Task: estimate the r²SCAN result for a Sn–Ge defect pair (SnSi–GeSi) in alpha-quartz SiO₂ (total magnetic moment 1 μB for q = -1 and 0 μB for q = -2) (remark: the same atoms are lower as another defect; such barriers missed their lab check, and real ones can be far lower).
Answer: classical barrier for electron capture at charge state -1 (configuration-coordinate diagram) 0.02 eV and Marcus electron-capture barrier, q = -1 0.02 eV

Q: What does HISS give for Ag on In's site in bixbyite In2O3 in Ia-3 (on the In site with 6 O neighbours at a mean 2.19 Å, net spin 0 μB at charge 0 and 1 μB at charge -1) (remark: the host also self-traps holes; such barriers missed their lab check, and real ones can be far lower)?
A: The hole capture barrier E_b (classical, CCD, initial charge state q = -1) is 0.32 eV and the Marcus barrier height for hole trapping at the defect with charge -1 is 0.19 eV.